C$_{14}$H$_4$Se$_{12}$ [P$\bar{1}$, triclinic], on the lattice of C14H4S12
functional: PBEsol+D3(BJ)
theoretical minimum direct band gap: 0.634 eV

AgH$_4$C$_2$N$_3$S$_2$ [P2$_1$/c, monoclinic]
functional: r2SCAN+D3(BJ)
hole effective mass (harmonic mean over directions): 1.290 m₀

Ni$_3$PtFe$_2$V$_2$ [I4mm, tetragonal], on the lattice of Mn2Fe2PtNi3
functional: PBEsol
electronic density of states near the Fermi level (within about 0.2 eV): 0.797 states/eV per atom
spin polarization near the Fermi level: 0.10 %
shear modulus (VRH average): 116.4 GPa
VRH-averaged elastic modulus E: 303.4 GPa
second-order elastic constant C$_{11}$: 325.7 GPa
second-order elastic constant C$_{12}$: 224.3 GPa

AlAu$_3$SbAs [P2$_1$/m, monoclinic]
functional: PBEsol
volume: 19.5 Å3/atom

ordered Hf$_{0.5}$Zr$_{0.5}$Ag$_4$ [C2/m, monoclinic]
functional: PET-MAD-S 1.6 (machine-learned potential)
shear modulus (VRH average): 34.75 GPa
VRH-averaged elastic modulus E: 93.91 GPa
isotropic Poisson ratio (VRH): 0.351
polycrystalline longitudinal elastic wave velocity v$_l$: 3.819 km s⁻¹
v$_t$ (polycrystal): 1.830 km s⁻¹
Debye temperature from elastic constants: 233.2 K

α-quartz GeO$_2$ [P3$_1$21, trigonal], -0.75% uniaxial strain along [1-100]
functional: HSE06
theoretical band gap: 5.54 eV
measured: unstrained GeO2 (hexagonal, quartz type, P3121): band gap = 6.6 eV

RuPdCaGe$_2$ [I$\bar{4}$m2, tetragonal]
functional: MACE-MPA-0 (machine-learned potential)
formation energy from the elements: -0.62 eV atom⁻¹

Co$_8$Mn$_4$VTa$_3$ [Pm$\bar{3}$m, cubic], +1% biaxial strain in the (111) plane
functional: r2SCAN
electronic density of states near the Fermi level (within about 0.4 eV): 0.463 states/eV per atom
spin polarization near the Fermi level: 72.84 %
largest single-site spin moment (m$_{max}$): 3.581 Bohr magnetons

AlCuSe$_2$ [P4$_2$/m, tetragonal]
functional: PBEsol
Debye temperature from elastic constants: 140.6 K

ZrAu$_2$K$_2$Te$_4$ [C2, monoclinic]
functional: PET-MAD-S 1.6 (machine-learned potential)
maximum zone-centre phonon frequency ω$_{max}$ of the modelled cell: 241.1 cm-1
E − E(C222 order, 100% unlike pairs): 91.25 meV/atom

Ni$_7$LaO$_{12}$ [Im$\bar{3}$, cubic], at 3 GPa
functional: PBEsol
electronic density of states near the Fermi level (within about 0.4 eV): 0.680 states/eV per atom
spin polarization near the Fermi level: -19.76 %
largest single-site spin moment (m$_{max}$): 0.444 Bohr magnetons

Mg2HfO4 [C2/m]
functional: r2SCAN
hole effective mass (harmonic mean over directions): 0.925 m₀
median of the optical transition energies: 10.24 eV

NbTaHf$_5$C$_3$ [P3m1, trigonal]
functional: r2SCAN+rVV10
electronic density of states near the Fermi level (within about 0.2 eV): 0.521 states/eV per atom

In$_2$Au$_2$Pd$_3$ [C2/m, monoclinic]
functional: PBEsol
mean bond length between the Au site and its 12 nearest neighbours: 2.883 angstrom

C$_{14}$H$_{12}$O$_8$S$_4$ [P$\bar{1}$, triclinic], +2% biaxial strain in the (001) plane
functional: rVV10
remark: doubtful
electron effective mass: 3.18 m₀

orthorhombic MgSiN$_2$ [Pna2$_1$, orthorhombic], at 4 GPa
functional: PET-OMAD-S (machine-learned potential)
volume: 10.4 Å3/atom

MoNb$_7$ [P4/mmm, tetragonal]
functional: SevenNet-0 (machine-learned potential)
shear modulus (VRH average): 9.71 GPa
VRH-averaged elastic modulus E: 28.64 GPa
second-order elastic constant C$_{11}$: 234.0 GPa
second-order elastic constant C$_{12}$: 173.9 GPa
second-order elastic constant C$_{13}$: 170.8 GPa
second-order elastic constant C$_{33}$: 228.8 GPa

SnZrSe$_2$Te$_2$ [P$\bar{3}$m1, trigonal], on the lattice of ZrPtSe2Te2
functional: r2SCAN
electronic density of states near the Fermi level (within about 0.2 eV): 0.256 states/eV per atom

PbMo$_3$Nb$_3$Ge [R3, rhombohedral]
functional: HSE06
electronic density of states near the Fermi level (within about 0.2 eV): 0.328 states/eV per atom
shear modulus (VRH average): 103.0 GPa
VRH-averaged elastic modulus E: 266.5 GPa
second-order elastic constant C$_{11}$: 348.6 GPa
second-order elastic constant C$_{12}$: 143.2 GPa
second-order elastic constant C$_{13}$: 154.4 GPa

Bi$_2$Sc$_2$Sb$_2$Te$_9$ [Cm, monoclinic], at 1 GPa
functional: rev-vdW-DF2
theoretical minimum direct band gap: 0.597 eV

hexagonal Ge$_2$Bi$_2$Te$_5$, -0.8% biaxial strain in the (0001) plane
functional: rev-vdW-DF2
hole effective mass (harmonic mean over directions): 0.090 m₀
strain energy: 0.953 meV/atom
direction-averaged in-plane stress σ$_{ip}$ (positive for tension): -0.589 GPa

TiLiNO [Pmmn, orthorhombic]
functional: DD-RSH-CAM
theoretical minimum direct band gap: 2.582 eV

ScCuSeTe [R3m, rhombohedral], on the lattice of CuGaSeTe
functional: HSE06
theoretical band gap: 0.42 eV

Lu2Te3 [R-3m]
functional: LDA
onset of the high-absorption region (α ≥ 10/μm): 1.817 eV
reflectance (589 nm): 41.57 %
index of refraction at 589 nm: 3.922
optical constant k at λ = 589 nm: 1.620
index of refraction at 193 nm: 1.477
optical constant k at λ = 193 nm: 2.032